Calculated properties

* amorphous SiO₂ with a surface OH density of 4.1 nm⁻², O atom (in C5H13O2Si; bonded to C and Si; accepting an H bond from O; one of 2 alike) of the adsorbed product of the step O-H* + Si(nPr)(OMe)3 → O-Si(nPr)(OMe)2* + MeOH, coverage 0.69 per nm²: PBEsol ΔSCF on r2SCAN+rVV10 geometries (remark: its lab check passed, but had no case like this; one small patch, and a learned potential made the glass; the surface is metastable, as it has a lower form; the product may have lower forms) O 1s core-level binding energy (CLBE, from the surface's pre-adsorption vacuum level, aligned to one measured peak) 538.64 eV, O 1s chemical shift referenced to the substrate's own O 1s line 0.48 eV
* bare α-Al2O3(0001), surface O atom (bonded to 5 Al; 2.2 Å below the adsorbate-free surface's top heavy atom; one of 2 alike) beside reacted InMe3 (split into CH3In (on O) and 2 × CH3 (on Al)), coverage 0.73 per nm²: PBEsol ΔSCF on r2SCAN+rVV10 geometries (remark: its lab check passed, but had no case like this; other products may be lower) O 1s core-level binding energy (CLBE, from the surface's pre-adsorption vacuum level, aligned to one measured peak) 535.82 eV, O 1s chemical shift referenced to the substrate's own O 1s line 0.36 eV
* HfO₂(1̄11) (monoclinic, hydroxylated, 2.3 terminal OH nm⁻² + 2.3 bridging OH nm⁻²), O atom (in C4H10O3P; bonded to P, and to Hf of the surface; one of 2 alike) of reacted BuPO3H2 (split into C4H10O3P (on Hf) and H (on O)), coverage 0.76 per nm²: HSE06 ΔSCF on r2SCAN+rVV10 geometries (remark: its lab check passed, but had no case like this; other products may be lower) O 1s core-level binding energy (CLBE, from the surface's pre-adsorption vacuum level, aligned to one measured peak) 536.32 eV, O 1s chemical shift referenced to the substrate's own O 1s line 1.12 eV